formula & case & functional & remark & ZPE correction to E_a,fwd with ordinary hydrogen (protium) [eV] & zero-point correction to the forward migration or reaction barrier for ²H [eV] & ZPVE correction to the reverse reaction barrier with H [eV] & zero-point correction to the reverse barrier with deuterium [eV] & zero-point energy of the products minus that of the reactants, with hydrogen [eV] & ΔE_ZPE (reaction, D) [eV] \\
\hline
a regular Si-Si bond near the interface of SiO2 on Si(001) & 0.2 Å into the amorphous SiO2 from interface 2, total charge 0, reaction: Si-Si + H2 → Si-H + H-Si & r2SCAN & one path at one site in one model; a route with other bond changes is lower; only H's modes are counted; not checked against measurements & -0.001 & -0.001 & -0.111 & -0.078 & 0.110 & 0.078 \\